First-principles data

PBEsol run on Li3Ga intermetallic [Fm-3m, cubic] finished: average volume per atom = 16 Å³/atom
HSE06 run on Ga2AsPSe6Te2 [P1, triclinic] finished: theoretical smallest valence-to-conduction band gap at the same k-point = 1.365 eV
PBEsol run on Pt2Te (platinum telluride) [P6_3/mmc, hexagonal], uniaxially strained by +1.5% along [1-100] (remark: without LO-TO splitting) finished: highest phonon wavenumber at q = 0 (without LO–TO splitting) = 169 cm-1
G0W0+BSE run on MnCaSi2O6 [R-3, rhombohedral] finished: Eb^exc of the direct-exciton ground state = 0.662 eV, refractive index n at 589 nm with electron-hole interaction = 1.730; vs measured: MnCaSi2O6 (johannsenite, C2/c): refractive index = 1.719 (at 589 nm, middle principal value)
PET-MAD-S 1.6 (machine-learned potential) run on Nb2Ni3Co intermetallic [R-3m, rhombohedral], pressurized to 10 GPa finished: lowest zone-centre optic mode frequency (negative when imaginary) = 44.30 cm-1
HSEsol run on YScCu intermetallic [I4mm, tetragonal], cell parameters taken from YScAg finished: theoretical Eg = 0.0 eV
SevenNet-l3i5+D3(BJ) (machine-learned potential) run on LaHfNbO6 [P-31c], +0.5% biaxial strain in the (0001) plane finished: average volume per atom = 14 Å³/atom
r2SCAN run on In2AlGaSe6 (indium aluminum gallium selenide) [P1, triclinic], pressurized to 6 GPa finished: average volume per atom = 24 Å³/atom